AM05 predicts that Hf3Ta2Co2 (C2/m) (at 4 GPa) has a mean density of states in a window of roughly ±0.2 eV centred on E_F of 0.802 states/eV per atom.

DFT (r2SCAN) gives monoclinic Ti10B5CSi4 (Pm) (under uniaxial strain of +1% in the [100] direction, other dimensions fixed) an average nearest-neighbor distance of 2.282 Å, a shortest C–neighbor distance in the first coordination shell of 2.107 Å and a largest C–ligand distance in the first coordination shell of 2.238 Å.

rev-vdW-DF2 gives monoclinic Ni2CuAl4 (C2/m) a mean density of states in a window of roughly ±0.2 eV centred on E_F of 0.338 states/eV per atom.

MS-PBEl predicts that tetragonal BeCuSn2As4 (I-4) has a calculated bandgap of 0.00 eV.